Relaxed structures from a DFT study of an extra F atom in amorphous Ti47N33O20

They can include metastable forms, forms that only their symmetry keeps from distorting, and reference structures, such as a clean host or a free molecule. Many lattices were held, and may come from another functional. Learned potentials proposed many of the starting structures, and made any amorphous part.

A cell of the glass with one added F atom (1 F, 40 N, 24 O and 56 Ti atoms), relaxed in r2SCAN:
121
Lattice="10.8884 -0.0926 -0.0465 -0.0935 10.852 -0.0306 -0.0482 -0.0314 11.042" pbc="T T T"
Ti 6.245 4.981 0.295
Ti 8.636 6.528 0.344
N 2.763 10.281 0.51
Ti 4.251 2.868 0.595
Ti 3.494 7.023 0.634
N 1.031 4.762 0.748
Ti 0.678 6.784 0.67
O 4.071 5.282 0.839
N 7.972 8.581 0.817
Ti 0.785 10.446 0.842
Ti 1.179 2.595 0.866
N 10.035 2.761 1.047
N 9.548 10.652 0.999
Ti 7.571 0.025 1.148
Ti 4.624 9.85 1.081
Ti 8.006 3.002 1.318
O 4.846 1.106 1.394
N 5.993 3.568 1.725
O 6.889 6.236 1.933
N 9.94 6.681 1.98
N 2.847 2.926 2.142
Ti 10.336 4.554 2.11
Ti 2.43 4.798 2.144
O 4.577 7.986 2.078
O 2.21 6.954 2.153
Ti 6.585 8.148 2.24
Ti 3.085 0.86 2.342
Ti 9.458 8.938 2.252
N 1.072 0.972 2.36
O 0.586 8.986 2.363
Ti 9.958 1.156 2.51
O 6.04 10.11 2.535
N 7.825 1.406 2.723
Ti 5.894 1.995 2.863
N 8.562 4.442 3.265
N 3.067 9.935 3.382
Ti 8.487 6.471 3.478
N 0.992 4.864 3.605
Ti 6.044 4.877 3.56
Ti 0.592 7.178 3.556
Ti 1.313 2.566 3.703
Ti 3.337 8.089 3.693
N 7.969 8.464 3.75
Ti 7.703 10.476 3.835
O 4.31 1.468 3.946
Ti 1.038 10.213 3.855
N 9.796 10.401 3.851
N 10.308 2.473 4.125
Ti 8.249 2.723 4.208
N 4.073 5.048 4.196
N 6.332 3.171 4.598
O 6.734 6.357 4.623
Ti 4.582 10.46 4.634
Ti 10.213 4.547 4.677
N 9.9 6.604 4.873
Ti 4.351 3.163 4.962
Ti 2.335 5.062 5.097
N 2.199 7.125 5.09
Ti 9.563 8.74 5.136
N 4.683 8.446 5.173
N 6.407 10.613 5.244
Ti 10.22 0.872 5.393
O 2.332 2.931 5.383
Ti 6.707 8.236 5.423
N 0.945 10.337 5.897
N 8.475 1.789 6.046
O 3.893 0.245 6.339
Ti 1.991 1.205 6.307
Ti 4.029 6.805 6.26
N 10.424 4.474 6.526
Ti 1.412 8.39 6.542
Ti 6.707 2.723 6.586
Ti 7.692 0.08 6.802
Ti 9.973 6.377 6.792
N 4.72 2.93 6.871
O 2.916 5.2 7.069
N 10.154 8.448 7.096
Ti 4.644 9.415 7.134
O 0.15 1.607 7.209
Ti 9.428 3.067 7.255
N 5.462 5.957 7.335
N 6.494 9.058 7.471
N 7.711 3.962 7.649
N 3.307 7.967 7.607
N 0.812 6.773 7.657
Ti 10.529 10.28 7.697
O 8.43 6.606 7.889
N 6.513 1.273 7.991
Ti 4.514 4.422 8.036
Ti 8.31 8.539 7.959
Ti 4.529 1.307 8.067
O 2.483 1.663 8.21
Ti 6.902 5.595 8.435
O 1.311 9.501 8.566
Ti 1.938 5.76 8.722
N 8.834 10.6 8.677
O 3.923 10.397 8.831
Ti 0.805 2.44 8.935
O 0.831 4.35 9.078
N 9.636 2.754 9.19
Ti 0.156 7.937 9.158
Ti 2.972 8.738 9.305
Ti 7.157 0.272 9.527
Ti 7.627 3.156 9.555
N 5.817 4.226 9.551
F 3.289 4.513 9.552
O 4.319 1.935 9.968
Ti 2.741 0.756 10.099
O 10.128 6.252 10.188
O 6.818 6.591 10.188
N 2.016 7.141 10.2
N 0.806 1.033 10.401
Ti 9.153 9.443 10.396
Ti 10.243 4.231 10.483
Ti 6.485 8.434 10.506
Ti 9.691 1.328 10.601
O 4.458 8.255 10.561
O 5.895 10.308 10.789
N 7.595 1.637 10.876
N 8.177 4.517 10.978
O 0.012 8.724 10.957

A cell of the glass after its guest was taken out (40 N, 24 O and 56 Ti atoms), relaxed in r2SCAN:
120
Lattice="10.8884 -0.0926 -0.0465 -0.0935 10.852 -0.0306 -0.0482 -0.0314 11.042" pbc="T T T"
Ti 6.252 5.004 0.318
Ti 8.659 6.559 0.305
N 2.764 10.287 0.496
Ti 4.247 2.901 0.611
Ti 3.514 6.984 0.606
Ti 0.705 6.806 0.692
N 1.032 4.778 0.775
O 4.021 5.198 0.75
N 7.976 8.587 0.806
Ti 0.785 10.449 0.835
Ti 1.196 2.594 0.871
N 9.549 10.663 0.988
Ti 7.575 0.046 1.13
N 10.044 2.773 1.05
Ti 4.628 9.846 1.069
Ti 8.005 3.026 1.34
O 4.843 1.122 1.375
N 5.989 3.585 1.742
O 6.874 6.245 1.938
N 9.932 6.68 1.976
Ti 10.337 4.56 2.116
O 4.587 7.972 2.066
N 2.847 2.916 2.163
Ti 2.433 4.789 2.168
O 2.235 6.937 2.153
Ti 6.589 8.154 2.232
Ti 9.463 8.933 2.244
Ti 3.09 0.855 2.341
N 1.072 0.968 2.356
O 0.594 8.974 2.351
Ti 9.953 1.163 2.506
O 6.047 10.115 2.505
N 7.824 1.412 2.721
Ti 5.894 1.995 2.864
N 8.563 4.438 3.269
N 3.077 9.923 3.373
Ti 8.485 6.471 3.485
N 0.971 4.854 3.609
Ti 6.027 4.882 3.568
Ti 0.594 7.165 3.56
Ti 1.304 2.554 3.706
Ti 3.343 8.073 3.685
N 7.974 8.463 3.74
Ti 1.039 10.201 3.848
N 9.801 10.391 3.836
Ti 7.713 10.475 3.818
O 4.317 1.456 3.953
N 10.299 2.461 4.137
Ti 8.239 2.719 4.22
N 4.058 5.03 4.164
N 6.318 3.177 4.608
O 6.723 6.366 4.618
Ti 10.204 4.535 4.695
Ti 4.564 10.446 4.653
N 9.896 6.593 4.886
Ti 4.337 3.154 4.975
Ti 2.326 5.052 5.086
N 2.196 7.118 5.087
Ti 9.565 8.733 5.137
N 4.66 8.434 5.189
N 6.41 10.555 5.224
Ti 10.203 0.858 5.387
O 2.322 2.913 5.376
Ti 6.694 8.26 5.414
N 0.926 10.317 5.887
N 8.444 1.788 6.053
O 3.879 0.222 6.347
Ti 1.969 1.179 6.291
Ti 4.016 6.79 6.271
Ti 6.685 2.739 6.607
N 10.433 4.457 6.555
Ti 1.412 8.355 6.562
Ti 7.684 0.07 6.78
Ti 9.974 6.36 6.804
N 4.682 2.925 6.88
O 2.9 5.174 7.012
N 10.137 8.435 7.106
O 0.137 1.599 7.206
Ti 4.618 9.386 7.156
Ti 9.422 3.053 7.266
N 5.441 5.941 7.334
N 6.478 9.03 7.474
N 3.293 7.927 7.646
N 7.698 3.957 7.674
N 0.811 6.771 7.665
Ti 10.521 10.271 7.688
O 8.408 6.597 7.871
N 6.479 1.235 7.956
Ti 8.298 8.529 7.961
Ti 4.51 1.332 8.056
Ti 4.472 4.45 8.078
O 2.461 1.623 8.193
Ti 6.877 5.596 8.439
O 1.302 9.473 8.561
Ti 2.057 5.831 8.688
N 8.82 10.611 8.652
O 3.916 10.409 8.843
Ti 0.828 2.452 8.926
N 9.688 2.818 9.195
O 1.154 4.304 9.171
Ti 0.128 7.936 9.162
Ti 2.975 8.756 9.331
Ti 7.163 0.302 9.517
Ti 7.653 3.206 9.59
N 5.748 4.267 9.585
O 4.269 2.034 9.927
Ti 2.74 0.779 10.107
O 10.176 6.243 10.171
O 6.836 6.608 10.18
N 2.03 7.154 10.23
N 0.804 1.04 10.395
Ti 9.155 9.465 10.38
Ti 10.306 4.253 10.49
Ti 6.494 8.452 10.49
Ti 9.702 1.362 10.607
O 4.467 8.26 10.562
O 5.898 10.326 10.772
N 7.599 1.668 10.871
N 8.2 4.549 10.991
O 0.007 8.729 10.957

A cell of the glass after its guest was taken out (40 N, 24 O and 56 Ti atoms), relaxed in r2SCAN:
120
Lattice="10.8884 -0.0926 -0.0465 -0.0935 10.852 -0.0306 -0.0482 -0.0314 11.042" pbc="T T T"
N 8.221 4.599 0.005
Ti 8.592 6.611 0.334
Ti 6.248 5.017 0.38
N 2.757 10.286 0.444
Ti 4.248 2.951 0.597
Ti 3.495 7.03 0.626
N 1.01 4.818 0.747
O 4.026 5.247 0.719
Ti 0.682 6.83 0.711
Ti 1.198 2.644 0.845
N 7.962 8.625 0.804
Ti 0.786 10.482 0.796
Ti 4.631 9.874 1.039
N 9.561 10.694 0.954
Ti 7.588 0.064 1.105
N 10.052 2.779 1.068
O 4.832 1.16 1.304
Ti 8.018 3.038 1.373
N 5.981 3.597 1.77
O 6.864 6.283 1.965
N 9.905 6.695 1.996
N 2.858 2.943 2.126
O 4.578 8.008 2.068
Ti 10.328 4.567 2.166
Ti 2.418 4.813 2.151
O 2.225 6.95 2.17
Ti 6.576 8.199 2.231
Ti 9.47 8.948 2.234
Ti 3.095 0.861 2.316
N 1.081 0.975 2.328
O 0.594 8.981 2.317
Ti 9.96 1.176 2.487
O 6.035 10.162 2.486
N 7.832 1.416 2.716
Ti 5.893 1.979 2.844
N 8.543 4.449 3.292
N 3.081 9.942 3.367
Ti 8.474 6.488 3.509
N 0.961 4.866 3.603
Ti 6.048 4.882 3.603
Ti 0.584 7.166 3.575
Ti 1.312 2.557 3.677
Ti 3.323 8.081 3.696
N 7.983 8.476 3.733
Ti 1.043 10.19 3.828
N 9.813 10.4 3.814
Ti 7.734 10.493 3.795
O 4.319 1.452 3.934
N 10.305 2.472 4.12
Ti 8.234 2.716 4.234
N 4.088 5.04 4.161
N 6.317 3.159 4.622
Ti 4.572 10.436 4.647
Ti 10.204 4.53 4.719
O 6.71 6.385 4.667
N 9.885 6.588 4.913
Ti 4.34 3.147 4.975
Ti 2.338 5.045 5.052
N 2.187 7.1 5.09
Ti 9.572 8.751 5.143
N 4.63 8.421 5.214
N 6.423 10.521 5.193
O 2.327 2.881 5.345
Ti 10.205 0.864 5.378
Ti 6.68 8.31 5.396
N 0.896 10.292 5.876
N 8.444 1.784 6.064
O 3.871 0.164 6.332
Ti 1.938 1.162 6.267
Ti 4.051 6.703 6.263
Ti 1.348 8.319 6.544
Ti 6.667 2.714 6.627
N 10.424 4.445 6.587
Ti 7.704 0.041 6.755
Ti 9.894 6.342 6.838
N 4.663 2.926 6.876
O 2.887 5.136 6.893
N 10.128 8.391 7.124
O 0.14 1.608 7.216
Ti 4.557 9.295 7.187
Ti 9.438 3.035 7.293
N 5.225 5.714 7.475
N 6.433 8.968 7.458
N 7.665 3.921 7.71
N 0.76 6.665 7.73
N 3.283 7.806 7.724
Ti 10.537 10.271 7.673
O 8.261 6.567 7.833
N 6.448 1.15 7.898
Ti 4.496 1.274 7.982
Ti 8.261 8.495 7.957
O 2.443 1.515 8.15
Ti 4.203 4.015 8.412
Ti 6.697 5.551 8.465
Ti 2.297 6.101 8.501
O 1.278 9.444 8.526
N 8.821 10.612 8.628
O 3.922 10.386 8.84
Ti 0.986 2.638 8.949
O 2.305 4.189 9.102
N 9.819 2.957 9.209
Ti 0.143 7.907 9.181
Ti 2.941 8.782 9.395
Ti 7.184 0.334 9.497
Ti 7.694 3.251 9.62
N 5.783 4.179 9.688
O 4.201 2.185 9.795
Ti 2.763 0.824 10.08
O 10.126 6.248 10.212
O 6.754 6.613 10.206
N 2.012 7.184 10.263
N 0.833 1.121 10.351
Ti 9.144 9.479 10.362
Ti 6.488 8.475 10.472
Ti 9.74 1.395 10.569
Ti 10.185 4.299 10.624
O 4.471 8.27 10.563
O 5.902 10.359 10.74
N 7.623 1.696 10.859
O -0.013 8.753 10.943

A cell of the glass after its guest was taken out (40 N, 24 O and 56 Ti atoms), relaxed in r2SCAN:
120
Lattice="10.8884 -0.0926 -0.0465 -0.0935 10.852 -0.0306 -0.0482 -0.0314 11.042" pbc="T T T"
Ti 6.185 5 0.379
N 8.323 4.678 0.456
Ti 8.589 6.603 0.459
N 2.765 10.232 0.514
Ti 4.205 2.927 0.622
Ti 3.461 6.984 0.642
N 0.886 4.748 0.728
Ti 0.625 6.743 0.659
O 3.967 5.199 0.818
N 7.957 8.61 0.822
Ti 0.813 10.457 0.828
Ti 1.174 2.604 0.885
N 9.578 10.695 0.9
Ti 7.573 -0.04 1.046
N 9.976 2.709 0.978
Ti 7.845 2.885 1.059
Ti 4.643 9.814 1.067
O 4.796 1.122 1.365
N 5.946 3.586 1.829
O 6.824 6.273 2.01
N 9.902 6.695 2.031
Ti 2.312 4.805 2.126
O 2.154 6.943 2.124
O 4.559 7.957 2.107
N 2.831 2.946 2.202
Ti 10.153 4.486 2.158
N 1.046 0.981 2.349
Ti 6.567 8.181 2.271
Ti 9.449 9.004 2.264
Ti 3.072 0.859 2.367
Ti 9.914 1.206 2.414
O 0.577 9.006 2.385
O 6.043 10.128 2.465
N 7.784 1.441 2.61
Ti 5.855 1.989 2.888
N 3.048 9.923 3.4
Ti 6.165 4.864 3.541
Ti 0.492 7.225 3.532
N 8.447 4.567 3.595
N 0.905 4.92 3.614
Ti 8.451 6.549 3.581
Ti 1.269 2.598 3.692
Ti 3.349 8.063 3.726
N 7.969 8.544 3.758
Ti 7.708 10.533 3.763
N 9.792 10.474 3.815
Ti 0.998 10.284 3.856
O 4.277 1.412 3.97
N 10.23 2.554 4.029
Ti 8.181 2.725 4.216
N 4.147 5.129 4.178
N 6.252 3.148 4.6
Ti 10.161 4.575 4.74
O 6.63 6.502 4.724
Ti 4.497 10.392 4.719
Ti 4.258 3.151 4.884
N 9.9 6.676 4.927
Ti 2.33 5.274 5.038
N 2.01 7.24 4.976
N 4.654 8.38 5.223
Ti 9.582 8.832 5.159
N 6.385 10.63 5.158
Ti 10.154 0.966 5.357
O 2.248 3.005 5.358
Ti 6.711 8.484 5.461
Ti 4.864 6.31 5.703
N 0.893 10.363 5.878
N 8.392 1.995 6.11
Ti 1.927 1.246 6.286
O 3.811 0.06 6.392
Ti 1.349 8.371 6.541
N 10.229 4.486 6.622
Ti 7.673 0.192 6.687
N 4.533 2.743 6.734
Ti 6.583 2.987 6.678
O 3.306 5.435 6.758
Ti 9.896 6.415 6.835
N 5.842 5.142 6.972
O 0.112 1.616 7.148
N 10.164 8.458 7.117
Ti 4.558 9.237 7.243
Ti 9.474 3.017 7.453
N 6.471 9.144 7.529
N 0.808 6.679 7.654
Ti 10.62 10.344 7.682
O 8.246 6.648 7.79
N 3.347 7.816 7.819
Ti 4.491 1.18 7.96
N 6.47 1.291 7.986
Ti 4.349 4.221 7.97
Ti 8.324 8.584 7.95
O 2.476 1.491 8.222
N 7.776 3.688 8.281
Ti 2.374 6.201 8.443
Ti 6.942 5.364 8.483
O 1.284 9.434 8.534
N 8.917 10.652 8.665
O 2.492 4.289 8.885
O 3.938 10.349 8.886
Ti 1.327 2.756 9.195
N 10.287 2.963 9.227
Ti 0.194 7.873 9.177
Ti 7.17 0.078 9.371
Ti 6.45 2.737 9.517
Ti 2.927 8.783 9.465
N 5.469 4.525 9.595
O 4.509 2.023 9.876
Ti 2.878 0.757 10.164
O 10.031 6.234 10.203
O 6.902 6.542 10.204
N 2.002 7.119 10.243
N 0.911 1.048 10.42
Ti 9.746 1.325 10.43
Ti 9.189 9.425 10.38
Ti 6.486 8.371 10.498
Ti 10.042 4.258 10.613
O 4.474 8.205 10.609
N 7.613 1.542 10.672
O 5.898 10.266 10.754
O 0.016 8.705 10.963

A cell of the glass with one added F atom (1 F, 40 N, 24 O and 56 Ti atoms), relaxed in r2SCAN:
121
Lattice="10.8884 -0.0926 -0.0465 -0.0935 10.852 -0.0306 -0.0482 -0.0314 11.042" pbc="T T T"
Ti 6.212 5.01 0.308
N 8.445 4.69 0.434
Ti 8.646 6.598 0.441
N 2.796 10.268 0.444
Ti 4.155 2.923 0.555
Ti 0.656 6.8 0.729
Ti 3.484 6.992 0.671
Ti 1.185 2.62 0.815
N 0.911 4.802 0.812
O 3.976 5.219 0.814
N 7.958 8.596 0.844
Ti 0.827 10.472 0.761
N 9.562 10.683 0.908
N 10.008 2.704 0.956
Ti 7.894 2.922 1.007
Ti 7.563 -0.036 1.059
Ti 4.646 9.812 1.082
O 4.847 1.118 1.37
N 5.99 3.611 1.737
O 6.835 6.267 1.907
N 9.941 6.721 2.045
Ti 10.183 4.469 2.128
O 4.568 7.972 2.115
N 2.861 2.935 2.182
Ti 2.365 4.805 2.193
O 2.194 6.947 2.186
Ti 3.099 0.857 2.323
N 1.066 0.988 2.288
Ti 6.584 8.148 2.318
O 0.598 9.012 2.333
Ti 9.478 9.006 2.251
Ti 9.936 1.196 2.4
O 6.068 10.112 2.487
N 7.803 1.453 2.585
Ti 5.879 2.044 2.817
N 3.082 9.945 3.361
Ti 6.055 4.948 3.519
N 8.51 4.593 3.552
N 0.938 4.895 3.637
Ti 8.515 6.553 3.568
Ti 0.592 7.226 3.589
Ti 1.299 2.573 3.656
Ti 3.328 8.093 3.719
N 8.017 8.548 3.774
Ti 1.032 10.254 3.823
Ti 7.72 10.528 3.761
N 9.81 10.49 3.807
O 4.339 1.429 3.92
N 10.262 2.553 3.995
Ti 8.216 2.756 4.146
N 4.048 5.082 4.129
N 6.301 3.216 4.542
O 6.649 6.548 4.499
Ti 10.194 4.557 4.735
Ti 4.565 10.446 4.658
Ti 4.325 3.165 4.836
N 9.94 6.666 4.92
Ti 2.336 5.084 5.069
N 2.188 7.135 5.121
N 4.637 8.482 5.237
Ti 9.601 8.851 5.158
N 6.432 10.593 5.174
O 2.3 2.962 5.323
Ti 10.205 0.964 5.352
Ti 6.675 8.376 5.442
N 0.892 10.365 5.859
N 8.454 1.899 6.007
Ti 1.96 1.22 6.237
O 3.875 0.15 6.338
Ti 4.038 6.785 6.255
Ti 6.661 2.741 6.549
N 10.255 4.485 6.617
Ti 1.363 8.405 6.552
Ti 7.73 0.109 6.712
N 4.652 2.853 6.691
Ti 9.921 6.414 6.822
O 2.891 5.123 7.035
N 5.538 5.811 7.134
N 10.14 8.482 7.115
O 0.192 1.642 7.205
Ti 4.556 9.316 7.234
Ti 9.374 3.042 7.392
N 6.454 9.123 7.523
N 0.783 6.782 7.666
Ti 10.587 10.351 7.684
Ti 4.482 4.386 7.838
O 8.286 6.624 7.773
N 3.335 7.817 7.796
N 6.5 1.223 7.919
Ti 4.513 1.309 7.949
N 7.593 3.762 7.994
Ti 8.303 8.565 7.954
O 2.548 1.662 8.134
Ti 6.867 5.496 8.442
Ti 2.262 6.237 8.544
O 1.29 9.458 8.508
N 8.868 10.631 8.652
O 3.887 10.415 8.839
Ti 1.049 2.544 9.057
F 1.13 4.578 9.092
N 9.985 2.843 9.205
Ti 0.145 7.945 9.172
Ti 7.122 0.076 9.382
Ti 6.467 2.766 9.447
Ti 2.936 8.823 9.478
N 5.386 4.486 9.579
O 4.729 1.857 9.897
Ti 2.921 0.887 10.118
O 10.111 6.262 10.234
O 6.941 6.518 10.173
N 0.838 0.987 10.333
N 2.005 7.172 10.314
Ti 9.651 1.298 10.426
O 2.519 2.915 10.396
Ti 9.155 9.429 10.372
Ti 10.197 4.261 10.528
Ti 6.499 8.358 10.517
O 4.487 8.184 10.585
N 7.582 1.55 10.662
O 5.896 10.23 10.766
O -0.001 8.739 10.956

A cell of the glass with one added F atom (1 F, 40 N, 24 O and 56 Ti atoms), relaxed in r2SCAN:
121
Lattice="10.7006 -0.3359 0.0496 -0.3339 10.9303 0.0815 0.0476 0.0807 11.099" pbc="T T T"
O 7.292 1.212 0.052
F 2.122 6.847 0.249
Ti 1.626 2.371 0.518
O 3.579 2.872 0.482
O 8.205 7.129 0.527
N 9.951 2.581 0.64
Ti 4.231 6.988 0.593
N 0.066 8.671 0.823
Ti 10.302 4.53 0.944
O 1.536 4.353 0.955
Ti 6.896 5.803 1.346
N 3.346 9.035 1.263
N 9.043 10.624 1.297
N 6.302 3.558 1.415
Ti 7.148 8.774 1.376
Ti 3.074 0.041 1.671
Ti 6.507 1.26 1.761
N 4.024 5.309 1.829
N 5.771 7.409 1.883
O 8.684 4.949 2.034
Ti 1.65 8.122 1.972
N 1.266 1.121 2.112
Ti 9.378 6.924 2.176
Ti -0.012 10.209 2.215
N 6.128 10.245 2.216
N 4.593 1.292 2.315
O 0.465 6.233 2.319
Ti 9.886 1.39 2.359
Ti 4.551 3.235 2.485
Ti 2.217 5.175 2.54
Ti 4.762 8.995 2.775
N 8.302 8.591 2.932
N 7.929 1.649 3.117
Ti 7.416 3.641 3.093
O 2.742 3.601 3.454
O 6.443 5.426 3.481
Ti 4.594 6.31 3.494
Ti 7.636 10.514 3.547
O 2.557 6.846 3.554
N 0.582 8.761 3.563
O 9.946 -0.278 3.801
O -0.042 2.897 3.826
O 3.52 10.115 3.849
Ti 1.645 1.979 3.852
Ti 7.147 7.246 3.945
N 9.258 6.66 4.189
Ti 4.882 0.841 4.296
N 5.691 3 4.263
Ti 0.617 6.86 4.487
N 5.316 8.025 4.454
Ti 9.508 8.62 4.639
N 1.568 0.293 4.796
O 6.656 0.11 4.918
Ti 1.976 9.484 4.898
N 8.283 3.858 5.071
Ti 7.421 2.047 5.201
Ti 3.833 3.237 5.192
O 4.274 5.305 5.21
Ti 10.05 3.047 5.667
Ti 6.258 4.545 5.743
O 0.117 5.332 5.659
Ti 8.825 5.588 5.742
Ti 10.5 -0.062 5.774
O 1.883 2.8 5.816
N 7.142 6.612 5.915
N 1.295 7.902 6.026
N 9.031 1.215 6.084
N 4.479 1.488 6.127
Ti 5.774 7.888 6.315
Ti 2.51 0.936 6.416
Ti 7.452 10.347 6.506
N 9.304 9.22 6.63
O 2.904 9.933 6.712
O 6.764 2.852 6.923
Ti 3.863 5.388 7.118
O 5.627 9.688 7.228
O 4.156 7.345 7.343
N 0.749 0.723 7.402
Ti 8.443 7.639 7.546
Ti 2.463 8.194 7.463
Ti 4.59 0.118 7.618
N 10.526 3.192 7.64
Ti 4.91 2.873 7.736
Ti 1.975 3.356 7.711
N 5.658 4.964 7.768
Ti 0.073 5.46 7.763
N 2.083 5.399 7.92
N 8.815 5.644 7.868
Ti 9.576 1.236 8.063
O 7.826 -0.016 8.249
N 3.247 1.7 8.335
Ti 7.43 4.208 8.312
Ti -0.141 9.747 8.276
O 6.739 7.716 8.401
N 1.714 8.979 9.122
Ti 6.755 1.284 9.228
N 8.473 2.449 9.236
N 9.627 7.865 9.245
Ti 6.066 9.4 9.244
Ti 1.473 1.13 9.297
Ti 5.638 6.34 9.312
N 10.223 -0.245 9.567
N 5.177 -0.029 9.675
N 5.716 2.915 9.724
N 1.571 3.142 9.703
Ti 10.277 3.296 9.706
Ti 2.074 5.035 9.989
N 0.115 5.662 10.007
Ti 8.881 6.07 9.976
Ti 4.127 1.605 10.102
N 3.998 5.629 10.107
O 4.792 8.177 10.094
N 6.979 5.231 10.23
Ti 0.603 7.764 10.236
Ti 3.288 9.744 10.391
O 7.336 9.437 10.613
Ti 9.309 1.015 10.819
N 2.537 0.515 10.921
Ti 7.628 3.388 10.867
Ti 9.336 9.224 10.876
Ti 5.01 4.235 11.058

A cell of the glass with one added F atom (1 F, 40 N, 24 O and 56 Ti atoms), relaxed in r2SCAN:
121
Lattice="10.7006 -0.3359 0.0496 -0.3339 10.9303 0.0815 0.0476 0.0807 11.099" pbc="T T T"
O 3.641 2.871 0.408
Ti 1.801 2.225 0.468
Ti 4.087 6.97 0.473
N 9.753 2.521 0.599
O 8.357 7.133 0.551
N 0.196 8.664 0.68
O 1.48 4.145 0.982
Ti 10.247 4.399 1.036
Ti 6.951 5.825 1.307
N 3.366 9.017 1.256
N 9.038 10.546 1.273
N 6.332 3.536 1.404
Ti 7.212 8.781 1.358
Ti 3.146 0.005 1.742
N 4.165 5.279 1.718
N 5.786 7.423 1.749
Ti 6.511 1.254 1.751
Ti 1.7 8.027 1.829
N 1.268 1.102 2.077
O 8.697 4.996 2.071
Ti 0.02 10.195 2.149
O 0.492 6.205 2.217
Ti 9.473 6.957 2.244
N 6.173 10.22 2.191
N 4.63 1.304 2.316
Ti 9.864 1.373 2.345
Ti 2.287 5.294 2.262
Ti 4.585 3.264 2.468
Ti 4.794 8.958 2.712
N 8.325 8.576 2.969
N 7.928 1.646 3.114
Ti 7.416 3.664 3.096
Ti 4.683 6.378 3.312
O 2.81 3.692 3.392
O 6.517 5.496 3.415
N 0.611 8.71 3.433
O 2.599 6.723 3.584
Ti 7.634 10.497 3.553
O -0.063 2.967 3.706
O 9.952 -0.282 3.752
Ti 1.656 2.078 3.778
O 3.57 10.125 3.782
Ti 7.252 7.223 4.029
N 9.358 6.639 4.24
Ti 4.869 0.891 4.288
N 5.676 3.066 4.259
N 5.409 8 4.426
Ti 0.704 6.872 4.508
Ti 9.592 8.628 4.636
N 1.562 0.331 4.697
Ti 1.988 9.544 4.799
O 6.638 0.139 4.911
N 8.313 3.871 5.099
F 4.448 5.347 5.087
Ti 7.449 2.07 5.188
Ti 3.765 3.291 5.187
Ti 10.517 -0.033 5.71
O 1.72 2.756 5.715
Ti 10.14 3.022 5.659
Ti 6.314 4.558 5.81
O 0.242 5.392 5.766
Ti 8.927 5.554 5.799
N 7.191 6.573 5.947
N 1.183 8.068 5.937
N 9.049 1.239 6.051
N 4.44 1.589 6.101
Ti 2.485 0.922 6.349
Ti 5.747 7.83 6.314
Ti 7.446 10.334 6.477
N 9.276 9.247 6.579
O 2.957 9.983 6.55
O 6.741 2.85 6.956
O 3.301 4.071 6.997
O 4.011 7.385 7.207
O 5.629 9.657 7.189
N 0.757 0.772 7.358
Ti 4.599 0.153 7.511
Ti 8.437 7.634 7.473
Ti 2.319 8.236 7.468
Ti 4.876 2.984 7.708
N 10.503 3.175 7.654
Ti 1.768 3.143 7.819
N 5.633 5.056 7.766
Ti 0.144 5.535 7.877
N 8.854 5.61 7.893
Ti 9.595 1.224 8.022
Ti 3.563 5.664 7.995
O 7.835 -0.025 8.214
Ti -0.206 9.802 8.218
N 3.232 1.618 8.32
Ti 7.375 4.212 8.378
O 6.756 7.722 8.374
N 1.781 6.604 8.513
N 1.728 9.422 9.037
Ti 6.761 1.317 9.138
N 8.48 2.424 9.229
N 9.689 7.845 9.162
Ti 6.089 9.405 9.217
Ti 1.613 0.733 9.296
Ti 5.743 6.376 9.362
N 10.216 -0.193 9.553
N 5.195 -0.042 9.557
N 5.761 2.965 9.654
Ti 10.218 3.31 9.704
N 1.403 2.9 9.756
Ti 8.916 6.087 9.934
Ti 4.2 1.61 10.02
N 3.936 5.634 9.999
Ti 0.818 7.73 9.973
O 4.781 8.194 10.018
Ti 1.946 5.036 10.103
N 0.002 5.647 10.239
N 7.021 5.24 10.286
Ti 3.313 9.718 10.396
O 7.371 9.383 10.574
Ti 9.187 0.938 10.82
Ti 9.409 9.13 10.822
Ti 7.637 3.347 10.878
N 2.722 0.504 10.973
Ti 5.044 4.273 11.018
O 7.238 1.231 11.088
